Calculated properties

Crystal & System & Theory & Remark & Result \\
\hline
gaseous La(iPrCp)3 & name: tris(isopropylcyclopentadienyl)lanthanum & binary-encounter-Bethe (BEB) theory on Hartree-Fock orbitals with an ωB97M-V threshold & not checked against measurements; its ionization threshold is unsure; Hartree-Fock's electronic state may differ from DFT's & 50 eV total electron ionisation (EI) cross-section 56.9 Å²; 70 eV total electron ionisation (EI) cross-section 60.2 Å²; 100 eV total electron ionisation (EI) cross-section 58.5 Å²; 200 eV total electron ionisation (EI) cross-section 46.2 Å²; 500 eV total electron ionisation (EI) cross-section 26.9 Å²; 1000 eV total electron ionisation (EI) cross-section 16.3 Å² \\
pristine TiN(100) & reaction Zr(NMe2)4 → C8H23N4Zr* + H* (by C-H scission, with the H going to the surface's N; Zr(NMe2)4 = tetrakis(dimethylamido)zirconium), supercell area 1.16 nm², p_gas = 10 Pa & transition-state theory on optB88-vdW//r2SCAN+rVV10 & r2SCAN+rVV10 missed its lab check on sticking probabilities; with estimated vibrations & log10 of the forward rate constant from the adsorbed state (s⁻¹) at 250 °C 0.1 \\
Mo + Mo system (two neutral atoms in free space) & lowest state found, V(r)/(Z_1Z_2e²/4πε_0r) & scalar-relativistic r2SCAN & not checked against measurements & screening function at an interatomic distance of 0.3 Å 0.124; screening function at an interatomic distance of 0.35 Å 0.0987; screening function at an interatomic distance of 0.4 Å 0.0800; screening function at an interatomic distance of 0.45 Å 0.0631; screening function at an interatomic distance of 0.5 Å 0.0505; screening function at an interatomic distance of 0.6 Å 0.0341 \\
Ga adatom on free-standing graphene with a 21.8° tilt grain boundary of pentagon-heptagon pairs & - & HSE06+rVV10 on r2SCAN+rVV10 geometries & not checked against measurements & energy barrier for passing through the monolayer from the landing site 7.58 eV \\
amorphous InGaZnO4 bearing 6.9 OH groups per square nanometer & Cl atom (bonded to Ga of the surface; accepting 2 H bonds from O) of reacted SiCl4 (split into Cl3Si (on O) and Cl (on Ga)), at a coverage of 0.86/nm² & r2SCAN ΔSCF on r2SCAN+rVV10 geometries & its lab check passed, but had no case like this; one small patch, and a learned potential made the glass; the surface is metastable, as it has a lower form; other products may be lower & BE(Cl 2p3/2) relative to E_vac of the surface prior to adsorption (single-line experimental calibration) 203.04 eV \\
SiF2(NH2) → SiF(NH2) + F (gas phase) & - & PBE0-D3(BJ)//ωB97X-D3(BJ) & not checked against measurements & bond dissociation energy (BDE) at 0 K 4.54 eV \\
4H-SiC & Fe(i), lowest-energy structure taken separately for each charge & DD-r2SCAN & not checked against measurements & Ω_rel at q = 0 9.7 Å3; strain derivative of the formation energy in charge state 0 under tensile biaxial strain in the (001) plane -283 meV/%; ∂E_form/∂ε for [100] uniaxial loading with free lateral relaxation, tensile strain positive, charge 0 -113 meV/% \\
amorphous gallium-zinc oxide (1:5 Ga:Zn) & O atom (of a hydroxyl; neighbours Ga at 1.92 Å (which has 4 O), Zn at 2.01 Å (4 O); H at 0.985 Å; 0.99 Å from the defect) at interstitial H (charge -1; as a hydroxyl; nearest metals Ga at 2.4 Å, Zn at 2.5 Å, Zn at 2.5 Å, Zn at 2.6 Å and Zn at 3.0 Å) & HSE06 on r2SCAN geometries & such values missed their lab check; a learned potential made the glass; it may ionize in a larger cell; metals trap two of the electrons, and in HSE06 such forms are almost never as stable as charge +1; includes a lasting rearrangement of the glass & ¹⁷O quadrupole coupling constant (C_Q) -5.20 MHz; electric field gradient asymmetry parameter 0.67 \\